DFT results

Compound  System  Method  Remark  Vibrational frequency in the harmonic approximation [cm⁻¹]  Harmonic vibrational frequency (70-site supercell, single k-point) [cm⁻¹]  ω$_{harm}$ (defect ²⁸Si → ³⁰Si) [cm⁻¹]  Harmonic wavenumber after ¹⁶O → ¹⁸O isotopic substitution of one oxygen atom 1.65 Å from the defect's silicon [cm⁻¹]
A-type lanthanum(III) oxide  F–Si complex (F$_{\mathrm{O}}$–Si$_{\mathrm{La}}$), charge +2, at a 6-fold site of O, Cs symmetry, local vibrational mode: the highest of 4  DFT-r2SCAN  its lab check passed, but had no case like this  864  860  850  849